Calculated properties

When *CH2C(C)CH → *CHC(C)CH + *H over Mo(111) is calculated with harmonic transition-state theory on RPBE//rev-vdW-DF2, the lg(k_fwd/s⁻¹) at 200 °C is 5.2, the lg(k_fwd/s⁻¹) at 300 °C is 6.5, the lg(k_fwd/s⁻¹) at 400 °C is 7.5 and the log10 of the site-normalized backward rate constant in s⁻¹ at unit coverages, 300 °C is 4.2.

When Cl loss from Ta(CH3)2Cl2* to give Ta(CH3)2Cl* and Cl* on the N-terminated (10-11) facet of epsilon-TaN is calculated with harmonic transition-state theory on RPBE//rev-vdW-DF2, the lg(k_fwd/s⁻¹) at 200 °C is 13.0, the lg(k_fwd/s⁻¹) at 300 °C is 13.1, the lg(k_fwd/s⁻¹) at 400 °C is 13.1 and the log10 of the site-normalized backward rate constant in s⁻¹ at unit coverages, 300 °C is 4.1.

We ran harmonic transition-state theory on r²SCAN+rVV10//rev-vdW-DF2 on the reaction CH3CH* → CH2CH* + H* on Ru(10-15) (remark: the same calculation in rev-vdW-DF2 missed its lab check on barriers) and found that its lg(k_fwd/s⁻¹) at 200 °C is 11.0, its lg(k_fwd/s⁻¹) at 300 °C is 11.2, its lg(k_fwd/s⁻¹) at 400 °C is 11.4 and its log10 of the site-normalized backward rate constant in s⁻¹ at unit coverages, 300 °C is 5.9.

We ran harmonic transition-state theory on r²SCAN+rVV10//rev-vdW-DF2 on the reaction Rh(cod)(Cp)* → Rh(cyclo[CCH2CH2CHCHCH2CH2CH])(Cp)* + H* on Rh(211) (cod: 1,5-cyclooctadiene) (remark: the same calculation in rev-vdW-DF2 missed its lab check on barriers; the slab's lower magnetic state isn't used) and found that its lg(k_fwd/s⁻¹) at 200 °C is 10.5, its lg(k_fwd/s⁻¹) at 300 °C is 11.0, its lg(k_fwd/s⁻¹) at 400 °C is 11.3, its log10 of the site-normalized backward rate constant in s⁻¹ at unit coverages, 300 °C is -5.2 and its log10 of the fraction of gas-phase collisions with the surface that lead to reaction at 300 °C is 0.0.

We ran harmonic transition-state theory on RPBE//rev-vdW-DF2 on the splitting of surface-bound CH3CH2CH2 into surface-bound CH3CHCH2 and one hydrogen adatom on the nickel/silicon-terminated (010) face of NiSi (b the shortest axis, c the longest) and found that its lg(k_fwd/s⁻¹) at 200 °C is 0.9, its lg(k_fwd/s⁻¹) at 300 °C is 3.1, its lg(k_fwd/s⁻¹) at 400 °C is 4.7 and its log10 of the site-normalized backward rate constant in s⁻¹ at unit coverages, 300 °C is 0.5.

We ran harmonic transition-state theory on optB88-vdW//rev-vdW-DF2 on the elementary step SiCl3N(CH3)2* → SiCl2N(CH3)2* + Cl* on the Ru/Si-terminated (110) surface of RuSi in the CsCl structure type (remark: the same calculation in rev-vdW-DF2 missed its lab check on barriers) and found that its lg(k_fwd/s⁻¹) at 200 °C is 2.7, its lg(k_fwd/s⁻¹) at 300 °C is 4.3, its lg(k_fwd/s⁻¹) at 400 °C is 5.5, its log10 of the site-normalized backward rate constant in s⁻¹ at unit coverages, 300 °C is -1.4 and its log10 of the fraction of gas-phase collisions with the surface that lead to reaction at 300 °C is -6.3.

When the reaction Ni(tmeda)Cl2* + Al* → Ni(tmeda)Cl* + AlCl* on Al/Ni-terminated NiAl(110) (tmeda: tetramethylethylenediamine) is calculated with harmonic transition-state theory on RPBE//rev-vdW-DF2, the 200 °C forward rate constant per site at unit coverages, log10(k/s⁻¹) is 12.5, the 300 °C forward rate constant per site at unit coverages, log10(k/s⁻¹) is 12.5, the 400 °C forward rate constant per site at unit coverages, log10(k/s⁻¹) is 12.5 and the log10 of the site-normalized backward rate constant in s⁻¹ at unit coverages, 300 °C is -4.6.

We ran harmonic transition-state theory on rev-vdW-DF2 on the reaction Al(C2H5)2(acac)* → Al(C2H5)2* + acac* on Al/Ir-terminated IrAl(110) (acac: acetylacetonate) (remark: this method missed its lab check on barriers; a bond is so stretched that an adsorbate may be little more than its pieces; the barrier may be far too high, as the path may not begin at the reactant's lowest pose) and found that its lg(k_fwd/s⁻¹) at 200 °C is 5.8, its lg(k_fwd/s⁻¹) at 300 °C is 7.4 and its lg(k_fwd/s⁻¹) at 400 °C is 8.6.

We ran harmonic transition-state theory on rev-vdW-DF2 on *CH3C(CH)CH3 → *CH3C(C)CH3 + *H over Ni(111) (remark: this method missed its lab check on barriers) and found that its lg(k_fwd/s⁻¹) at 200 °C is 11.3, its lg(k_fwd/s⁻¹) at 300 °C is 11.7, its lg(k_fwd/s⁻¹) at 400 °C is 12.0 and its log10 of the site-normalized backward rate constant in s⁻¹ at unit coverages, 300 °C is 7.1.

We ran harmonic transition-state theory on optB88-vdW//rev-vdW-DF2 on the reaction CH2N(C)CHC* → CH2NC* + CHC* on Ni-terminated δ-Ni2Si(100) (axes b < a < c) (remark: the same calculation in rev-vdW-DF2 missed its lab check on barriers) and found that its lg(k_fwd/s⁻¹) at 200 °C is 6.5, its lg(k_fwd/s⁻¹) at 300 °C is 7.7, its lg(k_fwd/s⁻¹) at 400 °C is 8.5 and its log10 of the site-normalized backward rate constant in s⁻¹ at unit coverages, 300 °C is -0.4.

When SiCl2F2_ads → SiClF2_ads + Cl_ads on silicon-terminated Mo3Si(110) is calculated with harmonic transition-state theory on r²SCAN+rVV10//rev-vdW-DF2 (remark: the same calculation in rev-vdW-DF2 missed its lab check on barriers; DFT didn't follow the whole path), the lg(k_fwd/s⁻¹) at 200 °C is 8.4, the lg(k_fwd/s⁻¹) at 300 °C is 9.0, the lg(k_fwd/s⁻¹) at 400 °C is 9.4, the log10 of the site-normalized backward rate constant in s⁻¹ at unit coverages, 300 °C is 1.7 and the log10 of the fraction of gas-phase collisions with the surface that lead to reaction at 300 °C is -4.0.

We ran harmonic transition-state theory on RPBE//rev-vdW-DF2 on the reaction CHCC* → CH* + C2* on Si-terminated tetragonal MoSi2(112) (remark: the surface itself rearranges; a much lower path may exist) and found that its lg(k_fwd/s⁻¹) at 200 °C is -11.4, its lg(k_fwd/s⁻¹) at 300 °C is -7.1, its lg(k_fwd/s⁻¹) at 400 °C is -4.1 and its log10 of the site-normalized backward rate constant in s⁻¹ at unit coverages, 300 °C is 1.0.

We ran harmonic transition-state theory on rev-vdW-DF2 on the reaction AlH(CH3)2* → Al(CH3)2* + H* on Al-terminated θ-CuAl2(001) precovered with 2.2 acac per nm² (1.83 nm² cell, acac: acetylacetonate) (remark: this method missed its lab check on clean surfaces' barriers; the surface itself rearranges; the layer rearranges into a lower form than its reference; the layer has a lower arrangement that the search missed; counts from the reactant's rearranged layer) and found that its lg(k_fwd/s⁻¹) at 200 °C is 8.6, its lg(k_fwd/s⁻¹) at 300 °C is 9.5 and its lg(k_fwd/s⁻¹) at 400 °C is 10.1.

We ran harmonic transition-state theory on r²SCAN+rVV10//rev-vdW-DF2 on COH* dissociation to CO* + H* on the CoSi(100) surface exposing both Co and Si (remark: the same calculation in rev-vdW-DF2 missed its lab check on barriers; the saddle has no imaginary mode on a rigid slab; the saddle is mainly another motion than the bond's breaking; the slab's lower magnetic state isn't used) and found that its lg(k_fwd/s⁻¹) at 200 °C is 11.2, its lg(k_fwd/s⁻¹) at 300 °C is 11.4, its lg(k_fwd/s⁻¹) at 400 °C is 11.6 and its log10 of the site-normalized backward rate constant in s⁻¹ at unit coverages, 300 °C is -6.0.

We ran harmonic transition-state theory on RPBE//rev-vdW-DF2 on SiFN(CH3)2* dissociation to SiN(CH3)2* + F* on Si-terminated PtSi(011) (cell axes ordered b < a < c) and found that its lg(k_fwd/s⁻¹) at 200 °C is 4.3, its lg(k_fwd/s⁻¹) at 300 °C is 5.9, its lg(k_fwd/s⁻¹) at 400 °C is 7.0 and its log10 of the site-normalized backward rate constant in s⁻¹ at unit coverages, 300 °C is 2.4.

We ran harmonic transition-state theory on r²SCAN+rVV10//rev-vdW-DF2 on ring scission of cyclo[C(CH)CCCHCH]* giving the open chain CHC(C)CHCHC* on Si-terminated NiSi2(111) (remark: the same calculation in rev-vdW-DF2 missed its lab check on barriers; the saddle has no imaginary mode on a rigid slab) and found that its lg(k_fwd/s⁻¹) at 200 °C is -6.7, its lg(k_fwd/s⁻¹) at 300 °C is -3.2 and its lg(k_fwd/s⁻¹) at 400 °C is -0.7.

When the reaction Ir(cyclo[CCH2CH2CHCHCH2CH2CH])(EtCp)* → Ir(EtCp)* + cyclo[CCH2CH2CHCHCH2CH2CH]* on Ir(211) is calculated with harmonic transition-state theory on r²SCAN+rVV10//rev-vdW-DF2 (remark: the same calculation in rev-vdW-DF2 missed its lab check on barriers; the barrier may be far too high, as the path may not begin at the reactant's lowest pose; only an estimate, as no saddle converged), the lg(k_fwd/s⁻¹) at 200 °C is -12.3, the lg(k_fwd/s⁻¹) at 300 °C is -7.4, the lg(k_fwd/s⁻¹) at 400 °C is -4.0 and the log10 of the site-normalized backward rate constant in s⁻¹ at unit coverages, 300 °C is -12.2.